Computed values

r²SCAN+D3(BJ) gives a neutral gallium antisite on the tellurium site (next to 3 Ga) in trigonal ordered In0.25Ga0.75Te0.5Se0.5 in P3m1, trigonal (supercell size: 32 atoms, reference: pure elements) a ΔEf of 2.28 eV.

PBEsol predicts that a neutral S vacancy (site 1 of 2) in Cd3S2Se in P3m1 (54-atom cell, from the pure elements) has a ΔEf of 2.90 eV.